Calculated properties

Crystal	Case	Theory	Remark	Result
pristine am-InGaZnO4 surface	Mg atom (bonded to 2 C, and to 2 O of the surface) of intact adsorbed MgCp2, surface coverage 0.86 nm⁻²	PBEsol ΔSCF on r²SCAN+rVV10 geometries	not checked against measurements; one small patch, and a learned potential made the glass; partly dissociated, with a bond stretched by over 18%; at best metastable, as a reacted form is lower	core-level Mg 2p3/2 binding-energy shift (relative to Mg bonded to 10 C in gaseous MgCp2) -0.55 eV
α-cristobalite SiO2(101) slab terminated by 2.4 Me3SiO and 2.4 OH groups per nm² of surface	surface Si atom (bonded to O and 2 C, and to C of the adsorbate; 1.4 Å below the adsorbate-free surface's top heavy atom) beside reacted 3-hexyne (turned into C7H13 (with CH3 from the slab, on Si)), surface coverage 0.61 nm⁻²	r²SCAN+rVV10	one of several forms of this termination; other products may be lower	d(Si–O) 1.68 Å; min. Si-C bond distance 1.87 Å; distance from Si to its farthest bonded C neighbor 1.88 Å; length of the Si-C bond to the adsorbed species 1.87 Å